Computed values

compound, space group, method, mean N-site bond distance (CN = 4) [Å]
As1 Ga2 N1, C2/m, PBEsol, 2.012
As3 In8 N5, Pm, PBE, 2.247
ordered In0.4Ga0.2Al0.4N, Cm, PBE, 2.033
AlIn5NAs5, Pm, r²SCAN, 2.253